DFT results

compound  space group  case  functional  remark  result
monoclinic ordered CdSe<sub>0.75</sub>Te<sub>0.25</sub>  Cm  -  WC  -  hole effective mass m<sub>h</sub>* harmonically averaged over directions 0.131 mₑ
cubic perovskite O<sub>3</sub>SnSr  -  pressurized to 7.5 GPa  WC  doubtful  hole effective mass m<sub>h</sub>* harmonically averaged over directions 0.979 mₑ
tetragonal O<sub>6</sub>Pb<sub>2</sub>SnZr  I4/m  -  PBEsol  -  hole effective mass m<sub>h</sub>* harmonically averaged over directions 0.833 mₑ
GaTe  -  two-dimensional (2D) nanosheet  PBE  -  hole effective mass m<sub>h</sub>* harmonically averaged over directions 2.199 mₑ
MgCdZn2O4  P3m1  -  PBEsol  -  hole effective mass m<sub>h</sub>* harmonically averaged over directions 0.498 mₑ
PbWO5  Pm  -  PBEsol  -  hole effective mass m<sub>h</sub>* harmonically averaged over directions 1.931 mₑ
InGa3O6  Cm  -  PBEsol  doubtful  hole effective mass m<sub>h</sub>* harmonically averaged over directions 1.396 mₑ
cubic O<sub>3</sub>P<sub>2</sub>  Fd-3m  -  rev-vdW-DF2  doubtful  hole effective mass m<sub>h</sub>* harmonically averaged over directions 4.332 mₑ
Ba2SrSeO6  Fm-3m  -  PBEsol  doubtful  hole effective mass m<sub>h</sub>* harmonically averaged over directions 1.886 mₑ
cubic SrZrO3  Pm-3m  -  PBEsol  doubtful  hole effective mass m<sub>h</sub>* harmonically averaged over directions 1.246 mₑ
orthorhombic GeO<sub>4</sub>Zr  Pmn2<sub>1</sub>  constrained to the TiGeO<sub>4</sub> lattice  PBEsol  -  hole effective mass m<sub>h</sub>* harmonically averaged over directions 3.129 mₑ
Sn3Ge3N8  C2  -0.5% uniaxial strain along [100]  r2SCAN  -  hole effective mass m<sub>h</sub>* harmonically averaged over directions 1.532 mₑ; strain energy E<sub>s</sub> 0.237 meV atom⁻¹; stress along the uniaxial loading direction (positive for tension) -0.890 GPa